DFT results

When NH2 adsorbed on Rh(211) precovered with 1.7 (Cp) per nm² (1.78 nm² cell) is calculated with rev-vdW-DF2 (remark: the search may have missed a lower arrangement of the layer), the net Bader charge of the adsorbate is -0.27 e, the ΔWF on adsorption is -0.18 eV and the wavenumber of the stiffest harmonic adsorbate mode is 3446 cm-1.

We ran rev-vdW-DF2 on COOH adsorbed on ethylbenzene-precovered Ru(10-15) (1.8 PhEt/nm²) (1.69 nm² cell, PhEt: ethylbenzene) and found that its net Bader charge of the adsorbate is -0.51 e, its ΔWF on adsorption is 0.24 eV and its wavenumber of the stiffest harmonic adsorbate mode is 3510 cm-1.